formula, symmetry, case, method, remark, result, expt.
non-crystalline LaAlO₃, -, "reaction La-O + H2O → La-OH + H-O of one molecule with one La-O bond, at a representative 2.5 Å La–O bond, with the attacked La coordinated by 8 O, and the leaving O by 1 Al and 3 La at 92°, 98° and 104° to that bond", r²SCAN on r²SCAN+rVV10 geometries, not checked against measurements; a learned potential made the glass; other bonds change too; the search is unsure in glasses with a metal, initial-state energy (molecule next to the bond) referenced to the free gas and the bare glass -0.36 eV, -
β-Ga₂O₃, -, "Li incorporated on the Ga sublattice (LiGa), Ga site type: 4 × O at mean 1.84 Å, spin polarization 2 μB at q = 0 and 1 μB at q = -1", DD-r²SCAN, "such barriers missed their lab check, and real ones can be far lower", Marcus barrier for conduction-band electron capture by the 0 charge state 0.76 eV, -
beta-Si₃N₄ (0001) surface bearing 6.0 NH₂ and 6.0 NH per nm², -, "etch step (*N)2Si(OH)2 + H2O(g) → (*N)Si(OH)3 + *NH (H2O breaking the Si-N back bond; once the site has reacted with 1 H2O; the site also has a dative bond to *NH2), 1.50 nm² supercell", rev-vdW-DF2//r²SCAN+rVV10, r2SCAN+rVV10 missed its lab check on barriers; a higher saddle may lie on the way; a lower path may exist; other bonds change too, reverse reaction barrier 1.89 eV, -
quartz (SiO₂), P3₂21, "Sc incorporated on the Si sublattice (ScSi), charge +1, spin 1, about C1 symmetry, nucleus: Sc with 5 O at 1.85 to 2.32 Å, part of the defect, 3.27 Å from the atom with the most spin", r²SCAN on HSE06 geometries, "transition-metal guests' couplings missed their lab check; a lower, rearranged state exists", ⁴⁵Sc isotropic hfc constant -10.1 MHz; ⁴⁵Sc dipolar hyperfine coupling constant T (A∥ = a_iso + 2T) -0.18 MHz, -
H-terminated Si(100)-(2×1) (one H per dimer atom), -, "C atom (in C4H12NSi; bonded to 3 H and C; one of 2 alike) of the adsorbed product of the step Si-H* + SiH2(NEt2)2 → Si-SiH2(NEt2)* + HNEt2, at a coverage of 0.85/nm²", r²SCAN ΔSCF on r²SCAN+rVV10 geometries, not checked against measurements; the product may have lower forms, core-level C 1s binding-energy shift (relative to C bonded to 3 H and C in gaseous SiH2(NEt2)2) -0.76 eV; initial-state part of the C 1s shift (relative to C bonded to 3 H and C in gaseous SiH2(NEt2)2) 0.37 eV; final-state (screening) part of the C 1s shift (relative to C bonded to 3 H and C in gaseous SiH2(NEt2)2) -1.13 eV, -
amorphous HfO2 with 6.7 OH per nm², -, "reaction Ru(tmm)(CO)3 → Ru(tmm)(CO)2* + CO (Ru(tmm)(CO)3 = tricarbonyl(trimethylenemethane)ruthenium) at a full inhibitor layer of bis(dimethylamino)dimethylsilane (bound by SiMe2(NMe2)2 + H* → SiC4H12N* + C2H7N; 1.7 per nm²), less one molecule per cell,, 1.19 nm² cell, gas at 10 Pa", transition-state theory on HSE06-D3(BJ)//r²SCAN+rVV10, not checked against measurements; a spectator ligand has slipped on or left its metal; one patch of a glass that a learned potential made; with estimated vibrations, "Arrhenius activation energy of the reaction from the adsorbed state at 250 °C 1.81 eV; log k (base 10, k in s⁻¹) for the surface reaction from the adsorbed state at 250 °C -4.3; log10 of the backward rate constant (s⁻¹) at 250 °C 5.0; decadic logarithm of the reaction probability per incident molecule at 250 °C -11.4", -
TiN, Fm3̄m, -, r2SCAN, -, lattice parameter a 4.231 Å, a = 4.225 Å (NaCl type (B1))
fluorine interstitial in an orthorhombic Hf₀.₅Zr₀.₅O₂ capacitor with W(001) electrodes, -, "1.9 Å from the outermost electrode layer at interface 1, areal density 7.5×10¹³ cm⁻²", HSE06, one site in one model, "number of electrons transferred from the defect to the electrode (Bader) -0.53; qB(F), the net Bader charge -0.84 e", -
tetragonal P42/nmc ZrO₂ with Sr substituting 3.12% of the cation sites and charge-compensating vacancies on 1.56% of the O sites, -, "epitaxial constraint: polar phase (111), biaxial strain +2%, orientation of lowest energy for this phase, 1 SQS, Zr₃₁SrO₆₃", HSE06 on r²SCAN+rVV10 geometries, "the same calculation in r2SCAN+rVV10 missed its lab check; the tetragonal cell is distorted, and is tetragonal only on average", ΔE relative to the polar Pca2_1 film 5.2 meV per formula unit, -
the gas-phase dissociation SnF4(thf) → SnF3(thf) + F, -, thf: tetrahydrofuran, B2GP-PLYP-D3(BJ)//ωB97X-D3(BJ), not checked against measurements, dissociation energy at 0 K 4.79 eV, -
gas-phase dissociative electron attachment e⁻ + SiMe(CF3) → SiMe⁻ + CF3, -, -, ωB97M-V//ωB97X-D3(BJ), not checked against measurements, thermochemical reaction threshold ΔE(0 K) 2.56 eV, -
interfacial Th at coincident Ir(111)/TiN(001), -, "one solute atom per 1.02 nm², with TiN strained 3.6% and 0.3% to fit a 16:11 surface-cell match at 4.3° rotation", RPBE, "the same calculation in r2SCAN missed its lab check; an idealized interface, with no sites tried inside the TiN", "ΔW_sep per solute atom (Rice-Wang), solute on the TiN fracture surface, negative for embrittlement 3.32 eV", -
reactant complex of the gas-phase oxidative addition Mo(CH2CHCH2)Cp(CO) + HI → MoH(CH2CHCH2)CpI(CO), -, spin singlet, r²SCAN-D4//ωB97X-D3(BJ), not checked against measurements, ΔH_298 with respect to the isolated reactants -73.5 kJ mol⁻¹, -
SiBr₂Cl₂* → SiBr₂Cl* + Cl* on the Si-terminated TaSi₂(101̄2) surface, -, -, r²SCAN+rVV10//rev-vdW-DF2, the same calculation in rev-vdW-DF2 missed its lab check, reaction barrier measured from the adsorbed reactant 0.73 eV; ETS − E(gas-phase reactant) 0.25 eV, -
near-interfacial H_i defect in an a-HfO₂/a-InGaZnO₄ stack, -, "amorphous InGaZnO₄ layer, 1.9 Å away from interface 1, bonded to 1 oxygen atom(s) when the charge is +1 and 1 when it is -1", HSE06, "one site in one model; one charge is only metastable; the glass itself may hold the carrier; the H stays a proton, with its electrons on the stack's own atoms; a charge may be bound only by the small cell; this method missed its lab check", "0/-1 CTL referenced to the VBM of amorphous InGaZnO₄ 3.03 eV; trap depth below the conduction band of amorphous InGaZnO₄, 0/-1 transition -0.41 eV; 0/-1 CTL referenced to the VBM of amorphous HfO₂ 2.78 eV; trap depth below the conduction band of amorphous HfO₂, 0/-1 transition 2.78 eV", -
RuAl, Pm-3m, "Si migration by the vacancy mechanism, on Al's site, paired with a vacancy of Al, rich limits set by the pure elements or spontaneous vacancies, ignoring other compounds", PBEsol on r²SCAN geometries, the same calculation in r2SCAN missed its lab check; a structure wasn't relaxed in its final electronic state; an upper bound; the vacancy wasn't relaxed in its final electronic state; diffusion in real samples may be far faster, "Ea for diffusion, equilibrium cv, Ru-rich 5.68 eV; Ea for diffusion, equilibrium cv, Al-rich 6.93 eV", -